[Kwant, on bands from HSE06 with spin-orbit coupling] tetragonal rutile tin dioxide (remark: or more): zero-bias tunneling resistance = 5 log₁₀ of Ω cm²
[Kwant, on bands from HSE06 with spin-orbit coupling] Fe1 P4 Si4 (P1) (remark: or more, for an indirect gap, without phonons): zero-bias tunneling resistance = 5 log₁₀ of Ω cm²
[Kwant, on bands from HSE06 with spin-orbit coupling] As1 Cu3 Mg2 O6 (R3̄c): zero-bias tunneling resistance = 4.7 log₁₀ of Ω cm², tunnelling current density under 0.3 V reverse bias = -2.8 log₁₀ of A/cm²
[Kwant, on bands from HSE06 with spin-orbit coupling] SrMg3SnN4 (Cm) (remark: or more): zero-bias tunneling resistance = 5 log₁₀ of Ω cm²
[Kwant, on bands from HSE06 with spin-orbit coupling] O6 Sn1 Sr1 Te1 (P312) (remark: or more, for an indirect gap, without phonons): zero-bias tunneling resistance = 5 log₁₀ of Ω cm²